First-principles data

| Compound | Symmetry | Case | Method | Result |
|---|---|---|---|---|
| Sn$_2$Ni$_3$Sb$_2$ | C2/m | (0 0 1) slab, 15.1 Å thick film | PBEsol | DOS within ~0.2 eV of E$_F$ 0.445 states/eV per atom |
| Heusler Ni2MnSn | Fm-3m | - | WC | DOS within ~0.2 eV of E$_F$ 0.625 states/eV per atom; average Fermi velocity 4.602 10⁵ m/s; spin polarization near the Fermi level -24.10 %; largest single-site spin moment (m$_{max}$) 3.743 μ_B |
| Si$_3$C | P3m1 | - | r2SCAN | DOS within ~0.2 eV of E$_F$ 0.180 states/eV per atom; average Fermi velocity 4.727 10⁵ m/s |
| Ti2Pd3 | Cmcm | (001) surface, 6.9 Å film | rev-vdW-DF2 | DOS within ~0.2 eV of E$_F$ 1.034 states/eV per atom |